Computed values

bismuth oxide Bi13O20 (No. 195), nonmagnetic calculation / r2SCAN+rVV10 / mass density: 9.40 g cm⁻³ / cohesive energy Ec: 4.04 eV atom⁻¹
Ba8SrTe3O18 (No. 14) / r²SCAN / mass density: 6.29 g cm⁻³ / decomposition energy (negative if stable): 6 meV per atom / cohesive energy Ec: 5.05 eV atom⁻¹
potassium beryllium zinc antimonide K3BeZn2Sb3 (No. 189) / r²SCAN / mass density: 3.80 g cm⁻³ / cohesive energy Ec: 2.34 eV atom⁻¹
lutetium boride LuB4 (No. 127) / r²SCAN / mass density: 7.43 g cm⁻³ / decomposition energy (negative if stable): -94 meV per atom / cohesive energy Ec: 6.42 eV atom⁻¹ / density of states at the Fermi energy: 0.09 per eV per atom [measured: density = 7.52 g/cm³ (tetragonal)]
ZrCuSn2 intermetallic (No. 129) / r²SCAN / mass density: 8.11 g cm⁻³ / decomposition energy (negative if stable): -4 meV per atom / cohesive energy Ec: 4.36 eV atom⁻¹ / density of states at the Fermi energy: 0.49 per eV per atom
M′-SmTaO4 / r²SCAN / mass density: 8.52 g cm⁻³ / decomposition energy (negative if stable): -69 meV per atom [measured: SmTaO4 (C2/c): density = 8.55 g/cm³ (X-ray diffraction)]
calcium lead iodide Ca2PbI6 (No. 166) / optB86b-vdW / mass density: 4.76 g cm⁻³ / decomposition energy (negative if stable): 1 meV per atom
copper palladium selenide Cu2Pd3Se4 (No. 14) / r²SCAN / mass density: 7.91 g cm⁻³ / decomposition energy (negative if stable): 26 meV per atom / cohesive energy Ec: 3.64 eV atom⁻¹ / density of states at the Fermi energy: 0.15 per eV per atom [measured: density = 8.02 g/cm³ (jagueite, natural, slightly Ag-bearing, X-ray density)]